CoMnY [No. 109] / r²SCAN / E_f: 0.06 eV/atom
Ba₂CaO₆Te [No. 225] / r²SCAN / density: 6.01 g/cm3 / E_compound − E_competing phases: -103 meV atom⁻¹ / atomization energy per atom: 5.18 eV/atom [lab value: density 6.04 g/cm³ (perovskite-type, X-ray density)]
AsMn₂Ni₂Sn [No. 122] / r²SCAN / total magnetic moment per atom: 1.24 μB/atom
TiBe2 [Fd-3m] / r²SCAN / density: 3.29 g/cm3 / E_compound − E_competing phases: -38 meV atom⁻¹ / atomization energy per atom: 4.35 eV/atom / N(E_F): 0.34 per eV per atom [lab value: density 3.262 g/cm³ (X-ray density)]
HfO₆ReSr₂ [No. 26] / r²SCAN / maximum on-site magnetic moment: 1.21 μB / magnetization: 0.00 T / energy change from FM to the most stable non-FM ordering: -438 meV per magnetic atom
CoO₂Rb [No. 122] / r2SCAN+rVV10 / maximum on-site magnetic moment: 2.53 μB / magnetization: 0.00 T / energy change from FM to the most stable non-FM ordering: -302 meV per magnetic atom
Cr₅LiS₈ [No. 12] / r²SCAN (remark: the magnetic order is undecided) / maximum on-site magnetic moment: 3.05 μB / magnetization: 0.73 T / absolute value of the spin polarization at E_F: 100 % / energy change from FM to the most stable non-FM ordering: 4 meV per magnetic atom
AlFeO₃ [No. 161] / r2SCAN+U / E_f: -2.52 eV/atom
alpha-gallium germanium telluride / GGA-PBE / volume per atom: 31.0 A^3/atom
Cu2V3Cl8 [R-3m] / r2SCAN+rVV10 / density: 3.54 g/cm3 / E_compound − E_competing phases: 58 meV atom⁻¹ / atomization energy per atom: 3.98 eV/atom
Re₅S₂Ta₈W₃ [No. 99] / r²SCAN / volume per atom: 16.6 A^3/atom
B₉N₉Ru₂ [No. 160] / r²SCAN (remark: the magnetic order is undecided) / maximum on-site magnetic moment: 0.10 μB / magnetization: 0.02 T / absolute value of the spin polarization at E_F: 13 % / energy change from FM to the most stable non-FM ordering: 1 meV per magnetic atom
AsMnNiO₅ [No. 15] / r²SCAN / volume per atom: 11.4 A^3/atom
marcasite-type ruthenium diphosphide / HSE / calculated lowest direct bandgap: 1.81 eV / density: 6.33 g/cm3 / E_compound − E_competing phases: -86 meV atom⁻¹ [lab value: density 6.261 g/cm³ (x-ray)]
Al₂I₇Rb [No. 80] / GGA-PBE / volume per atom: 92.0 A^3/atom
Y3Au2Al4 [P-62m] / r²SCAN / total magnetic moment per atom: 0.00 μB/atom
Al₂BeS₄ [No. 62] / r2SCANh / calculated lowest direct bandgap: 3.81 eV / density: 2.30 g/cm3 / E_compound − E_competing phases: 87 meV atom⁻¹
AgAsSr [No. 194] / r2SCAN+rVV10 / E_f: -0.92 eV/atom
Cl₆Cs₂MnNi [No. 164] / r2SCAN+U+rVV10 (remark: the magnetic order is undecided) / maximum on-site magnetic moment: 4.46 μB / magnetization: 0.00 T / energy change from FM to the most stable non-FM ordering: -6 meV per magnetic atom
Li₂PdRh [No. 225] / GGA-PBE / E_f: -0.15 eV/atom
O₂Sc₂Se [No. 194] / r2SCAN+rVV10 / volume per atom: 14.2 A^3/atom
Co₅I₂₄Li₁₀ [No. 2] / r2SCAN+rVV10 / calculated lowest direct bandgap: 0.90 eV
H₂PdTa₂ [No. 139] / GGA-PBE / density: 14.23 g/cm3 / E_compound − E_competing phases: 30 meV atom⁻¹ / atomization energy per atom: 5.10 eV/atom / N(E_F): 0.37 per eV per atom
Be₂Nb [No. 194] / r²SCAN / density: 5.31 g/cm3 / E_compound − E_competing phases: 16 meV atom⁻¹ / atomization energy per atom: 4.89 eV/atom / N(E_F): 0.45 per eV per atom [lab value: Be2Nb (Fd-3m): density 5.279 g/cm³ (X-ray density)]
Br₄GaI₂Mo [No. 51] / r2SCAN+U+rVV10 / calculated lowest direct bandgap: 1.44 eV
Al₂Bi₂O₇Sr [No. 139] / r2SCANh / calculated lowest direct bandgap: 3.72 eV / density: 8.00 g/cm3 / E_compound − E_competing phases: 79 meV atom⁻¹
Co₂Ga₆Ni₃ [No. 123] / r²SCAN / total magnetic moment per atom: 0.00 μB/atom
BaFe2N2 [Ibam] / r²SCAN / density: 5.15 g/cm3 / atomization energy per atom: 4.63 eV/atom
Heusler Pd₂ScSn / GGA-PBE / B_0: 124 GPa
AgAsSeS [Pc] / r²SCAN / E_f: -0.14 eV/atom
AgF₆KPd [No. 82] / r2SCAN+rVV10 / density: 4.23 g/cm3 / atomization energy per atom: 3.42 eV/atom
zircon-type tantalum borate, temperature: 1200 / PET-MAD corrected by r2SCAN / spread in axial thermal expansivity (largest minus smallest) from 300 to 1200 K, by molecular dynamics with an interatomic potential corrected by density functional theory: 1.2 10⁻⁶/K / unsigned secant linear expansion coefficient α from 300 K to 1200 K: 6.3 10⁻⁶/K